{"formula": "V2O5", "sg": "Fdd2", "xc": "r²SCAN+U", "density [g/cm³]": 2.37, "energy above competing phases [meV/atom]": 51, "expt.": "V2O5 (Pmmn): density 3.36 g/cm³ (293 K)"}
{"formula": "AgAlP2Se6", "sg": "P2/c", "xc": "r²SCAN+rVV10", "density [g/cm³]": 4.71, "cohesive energy [eV/atom]": 3.39}
{"formula": "chalcopyrite CuInS2", "sg": "I-42d", "xc": "DFT-PBE", "density [g/cm³]": 4.61, "cohesive energy [eV/atom]": 3.48, "states at Fermi level [per eV per atom]": 0.004, "expt.": "density 4.78 g/cm³ (roquesite, calculated from cell, X-ray cell)"}
{"formula": "Li3CuO3", "sg": "P42/mnm", "xc": "DFT-r2SCAN", "density [g/cm³]": 3.21, "energy above competing phases [meV/atom]": 299, "cohesive energy [eV/atom]": 3.78, "expt.": "density 3.17 g/cm³ (Li3AuO3 type, powder)"}
{"formula": "BeB2O3F2", "sg": "R3", "xc": "DFT-r2SCAN", "density [g/cm³]": 2.93, "energy above competing phases [meV/atom]": 85, "cohesive energy [eV/atom]": 6.13}
{"formula": "LiNiO2", "sg": "C2", "xc": "r²SCAN+U", "density [g/cm³]": 4.84, "energy above competing phases [meV/atom]": 7, "expt.": "LiNiO2 (layered, R-3m): density 4.7 g/cm³"}
{"formula": "Th7Sb4Te8", "sg": "Pm", "xc": "r²SCAN+rVV10", "density [g/cm³]": 8.78, "energy above competing phases [meV/atom]": 60, "cohesive energy [eV/atom]": 5.25, "states at Fermi level [per eV per atom]": 0.29}
{"formula": "Cs2Pb2Te3", "sg": "I213", "xc": "DFT-r2SCAN", "density [g/cm³]": 4.39, "energy above competing phases [meV/atom]": 51}
{"formula": "Be2PO2F5", "sg": "C2", "xc": "DFT-PBE", "density [g/cm³]": 1.13, "energy above competing phases [meV/atom]": 17, "cohesive energy [eV/atom]": 5.12}
{"formula": "RbGaSe2", "sg": "I-42d", "xc": "r²SCAN+rVV10", "density [g/cm³]": 4.41, "energy above competing phases [meV/atom]": 63, "cohesive energy [eV/atom]": 3.40}
{"formula": "Au4IrO4", "sg": "I4/m", "xc": "DFT-r2SCAN", "density [g/cm³]": 8.21, "cohesive energy [eV/atom]": 3.55, "states at Fermi level [per eV per atom]": 0.143}
{"formula": "BaBeSi", "sg": "P63/mmc", "xc": "DFT-r2SCAN", "density [g/cm³]": 3.96, "energy above competing phases [meV/atom]": 129, "cohesive energy [eV/atom]": 3.73, "states at Fermi level [per eV per atom]": 0.33}
{"formula": "NbI2Br2", "sg": "Immm", "xc": "r²SCAN+rVV10", "density [g/cm³]": 5.17, "energy above competing phases [meV/atom]": -18, "cohesive energy [eV/atom]": 3.36}
{"formula": "Sr3(OH)2F4", "sg": "I4/mmm", "xc": "r²SCAN+rVV10", "density [g/cm³]": 4.38, "cohesive energy [eV/atom]": 5.03}
{"formula": "YbHCl", "sg": "P4/nmm", "xc": "DFT-r2SCAN", "density [g/cm³]": 7.18, "energy above competing phases [meV/atom]": -28, "cohesive energy [eV/atom]": 3.58, "expt.": "density 6.875 g/cm³ (PbFCl type (matlockite), single crystal, X-ray density, single-crystal X-ray diffraction)"}
{"formula": "Mg2VB6", "sg": "P6/mmm", "xc": "DFT-r2SCAN", "density [g/cm³]": 3.47, "cohesive energy [eV/atom]": 5.39, "states at Fermi level [per eV per atom]": 0.24}
{"formula": "CuMg2GaS4", "sg": "Pmn21", "xc": "r²SCAN+rVV10", "density [g/cm³]": 3.15, "energy above competing phases [meV/atom]": 51, "cohesive energy [eV/atom]": 4.04}
{"formula": "Na2FeO3", "sg": "P-3m1", "xc": "r²SCAN+U", "density [g/cm³]": 3.69, "states at Fermi level [per eV per atom]": 0.286}
{"formula": "KNi2BiTe", "sg": "I4mm", "xc": "r²SCAN+rVV10", "density [g/cm³]": 6.89, "energy above competing phases [meV/atom]": 204, "cohesive energy [eV/atom]": 3.40, "states at Fermi level [per eV per atom]": 0.68}
{"formula": "Tl2Pt3S4", "sg": "P2/m", "xc": "r²SCAN+rVV10", "density [g/cm³]": 9.75, "cohesive energy [eV/atom]": 4.40}
{"formula": "hexagonal delafossite CuScO2", "xc": "DFT-r2SCAN", "density [g/cm³]": 4.59, "energy above competing phases [meV/atom]": 8, "cohesive energy [eV/atom]": 5.99}
{"formula": "LiGeCl3", "sg": "P63", "xc": "rev-vdW-DF2", "density [g/cm³]": 2.67, "energy above competing phases [meV/atom]": 18}
{"formula": "TlRh2SbO6", "sg": "C2/m", "xc": "r²SCAN+rVV10", "density [g/cm³]": 6.55, "energy above competing phases [meV/atom]": 37, "cohesive energy [eV/atom]": 4.54}
{"formula": "LuNi2In", "sg": "Fm-3m", "xc": "DFT-r2SCAN", "density [g/cm³]": 10.52, "energy above competing phases [meV/atom]": 52, "cohesive energy [eV/atom]": 4.42, "states at Fermi level [per eV per atom]": 0.58}
{"formula": "K3NbO2(O2)2", "sg": "Fmm2", "xc": "r²SCAN+rVV10", "density [g/cm³]": 3.10, "cohesive energy [eV/atom]": 4.58}
{"formula": "Mg2Cu2ZnSi", "sg": "Ama2", "xc": "DFT-r2SCAN", "density [g/cm³]": 5.14, "energy above competing phases [meV/atom]": 14, "cohesive energy [eV/atom]": 3.09, "states at Fermi level [per eV per atom]": 0.15}
{"formula": "Cs3AcBr6", "sg": "P21/c", "xc": "DFT-PBE", "density [g/cm³]": 3.70, "energy above competing phases [meV/atom]": 11, "cohesive energy [eV/atom]": 3.36}
{"formula": "KPF6", "sg": "P63/m", "xc": "DFT-r2SCAN", "density [g/cm³]": 2.74, "energy above competing phases [meV/atom]": 14, "cohesive energy [eV/atom]": 4.20, "expt.": "KPF6 (phase not stated): density 2.55 g/cm³ (298 K)"}
{"formula": "HSBr", "sg": "P21", "xc": "r²SCAN+D4", "density [g/cm³]": 3.04}
{"formula": "Bi3O3(OH)F2", "sg": "P1", "case": "ISPIN = 1", "xc": "DFT-r2SCAN", "density [g/cm³]": 8.33, "cohesive energy [eV/atom]": 3.81}
{"formula": "YScCu2Sn", "sg": "P42/mnm", "case": "ISPIN = 1", "xc": "DFT-r2SCAN", "density [g/cm³]": 6.52, "cohesive energy [eV/atom]": 4.30, "states at Fermi level [per eV per atom]": 0.33}
{"formula": "KAlS2", "sg": "I-42d", "xc": "DFT-PBE", "density [g/cm³]": 2.09, "energy above competing phases [meV/atom]": -72, "cohesive energy [eV/atom]": 3.88}